DFT results

At the SevenNet-0 (machine-learned potential) level, the $\mathrm{C_{B}}$ defect (3-fold site) in tetragonal UNiB$_4$ (I4/mmm, #139) (1 in 32) shows a ΔE$_{sub}$ of 0.9 eV. At the optB88-vdW level, the $\mathrm{Hg_{In}}$ defect in tetragonal Nb$_3$In (P4/mmm, #123) (1 in 8) (remark: doubtful: it includes the strain energy of another functional's geometry) shows a ΔE$_{sub}$ of 0.3 eV. According to AM05, the $\mathrm{Ba_{La}}$ defect in rhombohedral Mg$_9$LaY$_2$ (R-3m, #166) (1 in 4) (remark: doubtful: it includes the strain energy of another functional's geometry) has a ΔE$_{sub}$ of -0.1 eV. According to r2SCAN, the $\mathrm{Ni_{Pt}}$ defect in tetragonal Ti$_2$Pt$_2$Pd (P4/mbm, #127) (1 in 12) has a ΔE$_{sub}$ of 0.8 eV. At the r2SCAN+rVV10 level, the $\mathrm{O_{N}}$ defect (next to 2 Hf, 2 Ta and 2 Zr) in monoclinic HfZr$_3$Ta$_2$N$_6$ (Cm, #8) (1 in 18) (remark: doubtful: it includes the strain energy of another functional's geometry) shows a ΔE$_{sub}$ of -1.2 eV. At the PBEsol level, the $\mathrm{Ti_{Al}}$ defect in rhombohedral ordered In$_{0.5}$Al$_{0.5}$O (R-3m, #166) (1 in 7) (remark: doubtful) shows a ΔE$_{sub}$ of 0.1 eV. According to MACE-MPA-0 (machine-learned potential), Br substituting for C in Ti2GaC MAX phase (P63/mmc) (1 in 8) has a ΔE$_{sub}$ of 3.5 eV. At the HSE06 level, the $\mathrm{Sn_{P}}$ defect (site 1 of 5) in orthorhombic ordered In$_{0.375}$Ga$_{0.625}$P (Amm2, #38) (1 in 16) (remark: doubtful) shows a ΔE$_{sub}$ of 2.2 eV. According to HSE06, the $\mathrm{Nb_{Zr}}$ defect in trigonal ZrPdAs (P31m, #157) (1 in 9) has a ΔE$_{sub}$ of 1.4 eV. At the PBEsol level, the $\mathrm{Ga_{Si}}$ defect in orthorhombic Zn$_2$SnSiN$_4$ (Pmn2$_1$, #31) (1 in 4) shows a ΔE$_{sub}$ of 3.6 eV. According to revTPSS, the $\mathrm{Sc_{Ga}}$ defect (site 2 of 2) in monoclinic SrGa$_4$O$_7$ (C2/c, #15) (1 in 8) (remark: doubtful: it includes the strain energy of another functional's geometry) has a ΔE$_{sub}$ of -3.3 eV. According to MACE-MPA-0 (machine-learned potential), Ga substituting for Hg (next to 2 Se and 2 Te) in MgHg3Se2Te2 (Pmm2) (1 in 12) has a ΔE$_{sub}$ of -0.3 eV. At the r2SCAN level, La substituting for Ba in BaMgTe2O7 (Ama2) (1 in 4) (remark: doubtful: a missing or small moment may come from starting with too little spin, or none) shows a ΔE$_{sub}$ of -0.6 eV. According to PBEsol, N substituting for O (site 1 of 2) in Sc2CoSnO6 (R3) (1 in 24) (remark: doubtful: two programs disagree under PBEsol) has a ΔE$_{sub}$ of 3.8 eV. At the HSE06 level, the $\mathrm{Ag_{In}}$ defect in tetragonal Ti$_2$In (I4/mmm, #139) (1 in 9) shows a ΔE$_{sub}$ of 0.3 eV. At the SevenNet-l3i5 (machine-learned potential) level, the $\mathrm{Nb_{Cu}}$ defect (site 1 of 2) in kesterite-type CZTSe (1 in 10) shows a ΔE$_{sub}$ of 0.6 eV. According to MACE-MPA-0 (machine-learned potential), the $\mathrm{P_{Te}}$ defect (3-fold site) in rhombohedral GeBi$_2$Te$_4$ (R-3m, #166) (1 in 16) (remark: doubtful: it includes the strain energy of another functional's geometry) has a ΔE$_{sub}$ of 1.2 eV. According to HSE06, the $\mathrm{Zn_{Ge}}$ defect in hexagonal Mn$_3$Ge (1 in 6) has a ΔE$_{sub}$ of 0.1 eV. According to SevenNet-0+D3(BJ) (machine-learned potential), the $\mathrm{Hg_{Al}}$ defect (next to 1 In and 3 Se) in trigonal InGa$_2$AlSe$_4$ (P3m1, #156) (1 in 6) has a ΔE$_{sub}$ of 1.1 eV. According to r2SCAN, a sodium-for-cobalt substitution in B2 GaCo (1 in every 16 substituted) (remark: doubtful: the cells may be in different spin or electronic states, so their differences needn't come from the stated change) has a ΔE$_{sub}$ of 1.5 eV. At the HSE06 level, the $\mathrm{Ag_{Cu}}$ defect in tetragonal RuIrCuAl (P4mm, #99) (1 in 8) shows a ΔE$_{sub}$ of 1.2 eV. According to r2SCAN+SOC, the $\mathrm{As_{Sb}}$ defect in tetragonal TiPd$_2$Sb (P4/mmm, #123) (1 in 8) (remark: doubtful: it includes the strain energy of another functional's geometry) has a ΔE$_{sub}$ of -0.1 eV. According to HSE06, the $\mathrm{Cl_{O}}$ defect (site 3 of 4) in orthorhombic ordered Mg$_{0.5}$Zn$_{0.5}$O (Cmmm, #65) (1 in 12) has a ΔE$_{sub}$ of 5.5 eV. According to r2SCAN+SOC, the $\mathrm{Ta_{Nb}}$ defect (site 1 of 3) in trigonal Nb$_3$V$_2$C$_2$N$_3$ (P3m1, #156) (1 in 12) has a ΔE$_{sub}$ of 0.0 eV. According to BEEF-vdW, the $\mathrm{Nb_{Co}}$ defect in PtCoO$_2$ delafossite (1 in 7) (remark: doubtful: it includes the strain energy of another functional's geometry) has a ΔE$_{sub}$ of -2.2 eV. According to r2SCAN, the $\mathrm{Sn_{Al}}$ defect (site 3 of 4) in triclinic Ti$_3$Al$_7$ (P-1, #2) (1 in 21) has a ΔE$_{sub}$ of 0.8 eV. According to r2SCAN, the $\mathrm{Mo_{Ti}}$ defect in tetragonal Ti$_2$CrZn (P4/mmm, #123) (1 in 16) has a ΔE$_{sub}$ of 0.3 eV. At the PBEsol level, the $\mathrm{Mg_{Sr}}$ defect in tetragonal strontium titanate (I4/mcm, #140) (1 in 8) shows a ΔE$_{sub}$ of 2.8 eV. At the LDA level, P substituting for N (site 4 of 5) in RbCN5O2 (P1) (1 in 20) (remark: doubtful: it includes the strain energy of another functional's geometry) shows a ΔE$_{sub}$ of -3.4 eV. At the PET-OMat-S (machine-learned potential) level, the $\mathrm{Pb_{Ga}}$ defect in tetragonal Ga$_2$Se$_2$Te (I4$_1$md, #109) (1 in 12) shows a ΔE$_{sub}$ of 1.2 eV. At the r2SCAN+SOC level, the $\mathrm{Ta_{Ti}}$ defect (14-fold site) in tetragonal Ti$_3$Ru (P4/mmm, #123) (1 in 24) shows a ΔE$_{sub}$ of -0.1 eV. At the r2SCAN level, the $\mathrm{P_{N}}$ defect (site 1 of 2) in monoclinic Ti$_8$N$_3$O (C2/m, #12) (1 in 9) shows a ΔE$_{sub}$ of 3.1 eV.